With scalar-relativistic CCSD(T), we obtain for a two-atom system of uncharged B and Ni in free space (spin-polarized (unrestricted), lowest state found) (remark: unlike r2SCAN's) an excess of α over β electrons at an interatomic distance of 0.2 Å of 1, an excess of α over β electrons at an interatomic distance of 0.25 Å of 1, an excess of α over β electrons at an interatomic distance of 0.3 Å of 1, an excess of α over β electrons at an interatomic distance of 0.35 Å of 1 and an excess of α over β electrons at an interatomic distance of 0.4 Å of 1. With scalar-relativistic Hartree-Fock, we obtain for an isolated pair of neutral Ar and Ti atoms (lowest electronic state found, spin-unrestricted) (remark: unlike r2SCAN's) an excess of α over β electrons at an interatomic distance of 2.2 Å of 2, an excess of α over β electrons at an interatomic distance of 2.4 Å of 2, an excess of α over β electrons at an interatomic distance of 2.6 Å of 2, an excess of α over β electrons at an interatomic distance of 2.8 Å of 2 and an excess of α over β electrons at an interatomic distance of 3 Å of 2.